Calculated properties

According to DFT-PBEsol, aluminum incorporated on the tin sublattice in SnAu (Cmcm) ((11-20)-oriented, in-plane biaxial strain of -1.5%, 1 of 16 sites doped) has an a of 4.396 angstrom, a lattice constant b of 7.397 angstrom, a lattice constant c of 5.451 angstrom, an average distance from the impurity site to the 6 nearest atoms of 2.682 angstrom and a relative change in volume per atom of -1.052 %.
According to rev-vdW-DF2, a sheet of MgIn2Se4 (R-3m) (1 layer) has a mean nearest-neighbour distance of 2.596 angstrom, a vertical height h between the lowest and highest atoms of 10.23 angstrom and an a of 4.090 angstrom.
According to DFT-r2SCAN, AlF3 (Pm-3m) has an effective mass of electrons of 0.57 m_e.
According to r2SCAN+D3(BJ), a (0001) slab of hcp Lu (13.4 Å thick layer) (remark: doubtful: it includes the strain energy of another functional's geometry) has a surface energy of 1.47 J m⁻².
According to MACE-MPA-0+D3(BJ) (machine-learned potential), neutral interstitial sulfur in ordered CdS0.4Se0.2Te0.4 (Cm) (supercell size: 30 atoms, reference: pure elements) has a formation energy E_f of 0.83 eV.
At the PW91 level, a (0001) slab of A-type La2O3 (18.1 Å thick layer) (remark: doubtful: it includes the strain energy of another functional's geometry) shows a surface energy of 0.64 J m⁻².
According to DFT (LDA), MgHgZn2S4 (Pm) has a calculated electronic band gap of 1.05 eV.
At the DFT (LDA) level, a (11-20) slab of ordered InP0.5As0.5 (R3m) (8.6 Å thick layer) shows a calculated smallest direct gap of 0.962 eV.
According to LDA+U, a 2D sheet of H2MnO2 has a highest spin magnetic moment among all atomic sites of 4.504 μ_B.
At the DFT-PBEsol level, the (100) surface of Li3PS4 (I-42m) (8.3 Å film) shows an ionization potential (IP) of 5.75 eV.
According to MACE-MPA-0 (machine-learned potential), neutral interstitial aluminum in ordered Al0.5Ga0.5F3 (P4/mmm) (supercell size: 32 atoms, reference: pure elements) has a formation energy E_f of 3.60 eV.
According to LDA+U, a 2D sheet of CdCl2-type NiCl2 (1L) has a CBM depth below vacuum of 4.94 eV.